First-principles data

Calculations on a surface Ge atom (bonded to 2 Si and Ge, and to Al of the adsorbate; 0.3 Å below the adsorbate-free surface's top heavy atom) beside intact adsorbed AlMe2Cl on bare Si0.5Ge0.5(100), with buckled dimers (p(2×2)) (coverage 0.82 per nm²) with HSE06 ΔSCF on r2SCAN+rVV10 geometries (remark: its lab check passed, but had no case like this; one random arrangement of the alloy; a 3p hole stands in for the 3d one; at best metastable, as a reacted form is lower) yield a BE(Ge 3d5/2) relative to E_vac of the surface prior to adsorption (single-line experimental calibration) of 33.75 eV and a XPS chemical shift of Ge 3d5/2 from the substrate component of -0.19 eV.
Calculations on an interstitial Pt atom (Pt(i)) in GaN (gallium nitride) (charge +3, spin 1/2, about C1 symmetry, nucleus: Pt with 6 N at 2.05 to 2.40 Å and 4 Ga at 2.40 to 2.71 Å, part of the defect and with the most spin) with HSE06 (remark: this charge is never the stable one) yield a net unpaired spin inside the atomic Voronoi polyhedron of 0.470 electrons, a local s-channel spin population (PAW-sphere projection) of 0.009 electrons and a d contribution to the site's PAW-sphere spin magnetisation of 0.460 electrons.
With r2SCAN molecular dynamics, we obtain for one impact of a neutral 25 eV Ar atom on α-cristobalite SiO2(101) with 4.9 single silanols per nm² (incident along the normal, aimed at a point 0.1 Å from the highest Si atom, on a line that passes 0.87 Å from O at the top and 1.68 Å from H 0.1 Å above the top, slab at 0 K, at the moment of the greatest force on the projectile) (remark: the total energy wasn't well conserved; one trajectory, not a mean) a kinetic energy E_kin of the bombarding particle of 15.46 eV.
With optB88-vdW//rev-vdW-DF2, we obtain for the reaction Zr(C2H5)Cp2Cl* → ZrCp2Cl* + C2H5* on Al-terminated D023-ZrAl3(110) (remark: the same calculation in rev-vdW-DF2 missed its lab check) an activation barrier relative to the adsorbed reactant of 0.35 eV.
Calculations on substitutional Nb on the La site (Nb(La)) in cubic lanthanum oxide (Ia-3, No. 206) (24d site, 6-fold O coordination, mean distance 2.45 Å) with HSE06 (remark: less sure for a partly filled d or f shell; r2SCAN misplaces the host's 4f levels; a charge may not be stable; the host's gap may be too narrow) yield a (+1/+2) charge transition level above the VBM of 3.95 eV, a (+1/+2) charge transition level below the CBM of 0.99 eV, a (0/+1) charge transition level above the VBM of 4.06 eV, a (0/+1) charge transition level below the CBM of 0.89 eV, a (-2/-1) charge transition level above the VBM of 4.85 eV and a (-2/-1) charge transition level below the CBM of 0.10 eV.
With ωB97M-V//ωB97X-D3(BJ), we obtain for the gas-phase formation of Ga(CH3)I2 and CH4 from Ga(CH3)2I and HI by protonolysis a κ_Eck at 100 °C for the highest-lying TS of 1.9, a κ_Eck at 200 °C for the highest-lying TS of 1.5, a κ_Eck at 300 °C for the highest-lying TS of 1.3 and a κ_Eck at 400 °C for the highest-lying TS of 1.2.
With r2SCAN ΔSCF on HSE06 geometries, we obtain for a Zn atom (bonded to 4 O at 1.94 to 2.09 Å; 4.7 Å from the defect's centre; 0.5 Å into the amorphous InGa3Zn2O8 from the interface) at an O vacancy with added H (charge +3; 4.2 Å into the amorphous InGa3Zn2O8 from the interface) in a stack of amorphous InGa3Zn2O8 with an amorphous HfO2 overlayer (remark: atoms' shifts narrowly missed their lab check; one small model of the interface; includes a wider rearrangement of the stack; atoms move off their sites; the passivant doesn't stay bonded at the defect) an E_B − ⟨E_B⟩ for Zn 2p (average taken inside the amorphous InGa3Zn2O8 without the defect) of 0.35 eV.
Calculations on substitutional Sn on the Hf site complexed with substitutional C on the O site (Sn(Hf)–C(O)) in monoclinic hafnium oxide (O site with 3 Hf ligands, mean bond length 2.08 Å, net spin moment 2 μB when the charge is 0 and 1 μB when it is -1, metastable geometry at charge -1) with r²SCAN (remark: one charge is never the lowest (negative U); the spin is unsure; such values missed their lab check) yield a spectral width of the emission at T = 0 K (e⁻ capture, initial q = 0) of 0.51 eV.
With r²SCAN, we obtain for an In atom (bonded to 6 O; to 5 O without the defect; 3.84 Å from the defect) at an O vacancy holding one H (charge +1; as H on metal; the missing O was bonded to 2 In and 1 Ga; nearest metals Ga at 2.0 Å, In at 2.3 Å, In at 2.7 Å, Zn at 3.7 Å and Ga at 3.8 Å) in amorphous 10:1:1 indium-gallium-zinc oxide (remark: not checked against measurements; a learned potential made the glass; without the cell's charged background, about 0.2 eV higher per unit of positive charge; with the core hole its sign may differ) an initial-state In 1s binding energy relative to the average for indium in the defect-free film of 0.04 eV and an In 1s binding energy shift in the initial-state approximation, relative to the same atom without the defect of 0.49 eV.
Calculations on chlorine transfer from adsorbed SiClCH3 to the Si-terminated HfSi(210) surface (b < c < a setting) to form adsorbed SiCH3 with optB88-vdW//rev-vdW-DF2 (remark: not checked against measurements) yield a surface reaction energy ΔE, each adsorbate in its own cell of 0.14 eV.
With r2SCAN+rVV10 on rev-vdW-DF2 geometries, we obtain for an ordered monolayer of the phosphonic acid C12H27O3P (R-PO(OH)2 → RPO3H* + ½ H2, R = dodecyl) on clean Cu(110) single-crystal surface (areal density 3.19 nm⁻², 2-molecule supercell) (remark: not checked against measurements) a substrate work function before coating of 4.56 eV.
With RPBE on rescaled r2SCAN geometries, we obtain for a self-supporting film (orientation (110), thickness 1.1 nm) of Al3 Os2 (I4/mmm, No. 139) (at 300 K, for charge transport in the [1-10] direction in a slab of 5 atomic planes) (remark: not checked against measurements) a ballistic Landauer conductance per width of 7.86 G₀/nm, an area-normalized ballistic conductance of 0.548 ×10¹⁵ S/m², a ratio of ballistic conductance per cross-sectional area to that of the bulk of 0.984 and an electrical conductivity normalized to the bulk value for the same constant relaxation time of 0.561.
Calculations on zinc blende Zn0.67Mg0.33O with S on 4.17% of the anion sites (stress-free, one quasi-random Zn32Mg16O46S2 cell) with HSE06 on r2SCAN+rVV10 geometries (remark: this method missed its lab check) yield a calculated band-gap energy (counting any defect levels) of 2.97 eV.
Calculations on substitutional Ru on the Si site (Ru(Si)) in Ni2Si (dinickel silicide) (Pnma, No. 62) with optB86b-vdW on r2SCAN geometries yield a local magnetic moment on Ru of 0 Bohr magnetons.
Calculations on polar orthorhombic HfO2 (space group 29) with cation-site In at 6.25% and compensating O vacancies on 1.56% of the O sublattice (0% biaxially strained (001) film, disorder represented by a single Hf30In2O63 SQS, concerted polarization flip via Pbcm as the oxygens pass between cations from one side of their plane to the other) with r²SCAN (remark: not checked against measurements) yield a transition-state energy for polarization switching, relative to the initial polar state of 191.1 meV per formula unit, a ΔE between final and initial polarization states, E_final − E_initial, with dopants kept on their original sites of 11.6 meV per formula unit and a switched charge density along c divided by two (P_s) of 69.3 μC/cm2.
Calculations on the reaction Zn-O + HCl → Zn-Cl + H-O of one molecule with one Zn-O bond in amorphous ZnSnO3 (at one 2.1 Å bond picked as typical, with the attacked Zn bonded to 6 O, and the leaving O to 3 Zn and 1 Sn at angles of 89°, 107° and 148° to the bond) with rev-vdW-DF2 on r2SCAN+rVV10 geometries (remark: the same calculation in r2SCAN+rVV10 missed its lab check on reaction energies; a learned potential made the glass; other bonds change too; the search is unsure in glasses with a metal; the molecule falls apart with no barrier; the energy may include a settling of the glass) yield a product-state energy with the free molecule plus empty glass as the zero of energy (negative = more stable) of 1.30 eV.
With DD-r2SCAN, we obtain for an Al-site vacancy (V(Al)) in rhombohedral perovskite lanthanum aluminate (spin-polarized, total moment 1 μB at charge state 0 and 0 μB at charge state -1) (remark: the same atoms are lower as another defect; one charge is never the lowest (negative U)) a mass-weighted displacement ΔQ between charge states 0 and -1 of 4.40 amu^½ Å and a ΔR_max between charge states 0 and -1 of 0.52 Å.
Calculations on gas-phase ligand exchange between Ti(CH3)2F2 and Al(CH3)3 to form Ti(CH3)3F and Al(CH3)2F with collision-limit rate theory on ωB97M-V//ωB97X-D3(BJ) (remark: not checked against measurements; no saddle was found, and the real rate may be far lower) yield an upper limit to log₁₀ k at 100 °C (high-pressure limit, k in cm³ molecule⁻¹ s⁻¹) of -11.5, an upper limit to log₁₀ k at 200 °C (high-pressure limit, k in cm³ molecule⁻¹ s⁻¹) of -10.9, an upper limit to log₁₀ k at 300 °C (high-pressure limit, k in cm³ molecule⁻¹ s⁻¹) of -10.5 and an upper limit to log₁₀ k at 400 °C (high-pressure limit, k in cm³ molecule⁻¹ s⁻¹) of -10.2.
With optB88-vdW//rev-vdW-DF2, we obtain for the dissociation of adsorbed SiH3Cl into adsorbed SiH2Cl and H on CO-precovered Co/Si-terminated CoSi(100) (3.4 CO/nm²) (cell cross-section 1.17 nm^2) (remark: the same calculation in rev-vdW-DF2 missed its lab check on clean surfaces' barriers; it may split as it lands) an activation barrier relative to the adsorbed reactant of 0.36 eV.
Calculations on the breaking of the Si-Si bond by OH⁻ in aqueous solution (silicon below its native oxide modeled as the cluster Si(OSiH3)(SiH3)2-SiH3) (3 extra explicit H2O, [etchant] = 1 M, associative pathway) with ωB97M-V/SMD//B3LYP-D4 (remark: this method missed its lab check; the change with temperature is unreliable) yield a log10 of the Eyring rate constant per bond (s⁻¹) at 80 °C and 1 M etchant of 6.7.
Calculations on a Zn atom (bonded to 4 O; 2.99 Å from the defect) at an O vacancy holding two H (charge 0; as two H on metals; the missing O was bonded to 4 Zn; nearest metals Zn at 1.8 Å, Zn at 2.1 Å, Zn at 2.4 Å, Zn at 2.8 Å and Ga at 3.4 Å) in amorphous In-Ga-Zn oxide (In:Ga:Zn = 1:3:6) with r²SCAN (remark: not checked against measurements; a learned potential made the glass; with the core hole its sign may differ) yield an initial-state Zn 1s binding energy relative to the average for zinc in the defect-free film of -0.15 eV and a Zn 1s binding energy shift in the initial-state approximation, relative to the same atom without the defect of 0.27 eV.
With r2SCAN+rVV10//rev-vdW-DF2, we obtain for SiCl4 on Si-terminated Mo3Si(110) with 4.4 Cl atoms per nm² preadsorbed (cell cross-section 1.35 nm^2) (remark: the same calculation in rev-vdW-DF2 missed its lab check on clean surfaces; it binds differently on the clean surface) a change in adsorbate binding energy from the clean surface (positive = weakened, negative = strengthened) of -0.11 eV.
With r2SCAN on HSE06 geometries, we obtain for substitutional Si on the B site complexed with substitutional Be on the B site (Si(B)–Be(B)) in h-boron nitride (P6_3/mmc, No. 194) (at the measured lattice, charge +1, spin 1/2, about C1 symmetry, nucleus: N with 3 B at 1.44 to 1.48 Å, 2.51 Å from the atom with the most spin) (remark: in a test radical the isotropic part was over 25% off the all-electron value) an a_iso(¹⁴N) of 2.33 MHz and a nitrogen-14 anisotropic hyperfine parameter (A∥ − a)/2 of 2.24 MHz.
With r²SCAN, we obtain for a Ga atom (bonded to 4 O; 3.61 Å from the defect) at an O vacancy holding one H (charge -1; as H on metal; the missing O was bonded to 3 Ga; nearest metals Ga at 1.9 Å, Ga at 2.1 Å, Ga at 2.4 Å, Ga at 2.7 Å and Ga at 3.4 Å) in amorphous In-Ga oxide (In:Ga = 1:2) (remark: not checked against measurements; a learned potential made the glass; it may ionize in a larger cell; metals trap two of the electrons, and in HSE06 such forms are almost never as stable as charge +1; without the cell's charged background, about 0.2 eV higher per unit of positive charge; with the core hole its sign may differ) an initial-state Ga 1s binding energy relative to the average for gallium in the defect-free film of -0.01 eV and a Ga 1s binding energy shift in the initial-state approximation, relative to the same atom without the defect of -0.16 eV.
With ωB97X-D3(BJ), we obtain for the reactant complex of the gas-phase abstraction Cu(P(CH3)3)(acac) + OH → Cu(P(CH2)(CH3)2)(acac) + H2O (doublet; acac: acetylacetonate) a length of the C–H bond that is cleaved in the reaction of 1.10 Å, a MBO(C–H) for the bond broken during the reaction of 0.93, an O–H distance (bond formed in the reaction) of 2.60 Å and an oxygen-hydrogen bond order from Mayer analysis for the bond that the reaction forms of 0.00.
With PBEsol ΔSCF on r2SCAN+rVV10 geometries, we obtain for an O atom (bonded to C and Ti; accepting an H bond from O; one of 4 alike) of intact adsorbed Ti(OEt)4 on hydroxylated alpha-phase Al2O3 (0001) with 15.3 × 10¹⁴ bridging OH groups per cm² (adsorbate coverage of 0.73 per nm²) (remark: not checked against measurements) a core-level O 1s binding-energy shift (relative to O bonded to C and Ti in gaseous Ti(OEt)4) of -0.68 eV.
With LAK on r2SCAN geometries, we obtain for an O atom (bonded to 2 In and 1 Ga; 3.21 Å from the defect) at an O vacancy with one H 3.9 Å away (charge -1; as H on metal; the missing O was bonded to 2 Ga and 1 Zn; the metals nearest to the vacant site are Ga at 1.3 Å, Ga at 2.1 Å, In at 2.1 Å, Ga at 3.3 Å and Ga at 3.4 Å) in amorphous 1:2:1 indium-gallium-zinc oxide (remark: such values missed their lab check; a learned potential made the glass; metals trap two of the electrons, and in HSE06 such forms are almost never as stable as charge +1) a C_Q (e²qQ/h) of ¹⁷O of 4.20 MHz.
With harmonic transition-state theory on rev-vdW-DF2, we obtain for the reaction Ru(acac)3* → Ru(CH3C(O)CC(CH3)O)(acac)2* + H* on Al-terminated RuAl(100) precovered with 11.2 H per nm² (1.61 nm² cell, acac: acetylacetonate) (remark: this method missed its lab check on clean surfaces' barriers; the barrier may be far too high, as the path may not begin at the reactant's lowest pose; may be too fast, as any rise to the separated fragments isn't counted) a 200 °C forward rate constant, log10(k/s⁻¹) of -12.0, a 300 °C forward rate constant, log10(k/s⁻¹) of -8.0 and a 400 °C forward rate constant, log10(k/s⁻¹) of -5.2.
Calculations on a Zn atom (bonded to 5 O; 3.57 Å from the defect) at interstitial H (charge -1; as H on metal; nearest metals Ga at 1.5 Å, Ga at 2.5 Å, Ga at 2.8 Å, Ga at 3.0 Å and Ga at 3.1 Å) in amorphous gallium-zinc oxide (2:1 Ga:Zn) with r²SCAN (remark: such values missed their lab check; a learned potential made the glass; usually not the lowest form at this charge) yield a nuclear quadrupole coupling constant C_Q of ⁶⁷Zn of -15.1 MHz and an asymmetry η_Q of the quadrupole coupling tensor of 0.41.
With r²SCAN, we obtain for a substitutional Ca dopant (Ca(C)) in C (carbon) (Fd-3m, No. 227) (uncharged) (remark: rough, as its electronic state depends on the k-points) a distance of the calcium atom from its nominal lattice position of 0.46 Å.
Calculations on crystalline germanium (Fd-3m) with 6.8×10²⁰ cm⁻³ of cadmium impurities occupying 1.56% of the lattice sites (periodic charge-neutral doping, pristine r2SCAN lattice constants, SOC not included, using the L-valley conduction band edge) with TASK on r2SCAN geometries (remark: the same calculation in HSE06 missed its lab check) yield a Burstein–Moss shift of the undoped host at the same hole concentration in the rigid-band approximation of 0.974 eV, a m_opt (pristine host, rigid-band model, equal hole density) of 0.297 m_0 and an unscreened Drude plasma frequency of the pure host with equivalent rigid-band hole doping of 2.52 eV.
Calculations on one N2 molecule on free-standing monolayer 1H-MoS2 with a vacancy of one Mo and all its six S neighbours (at the vdW adsorption minimum) with RPBE-D3(0) on r2SCAN+rVV10 geometries (remark: the molecule can also react with the sheet) yield a magnetic moment from the integrated net spin density of 6 Bohr magnetons.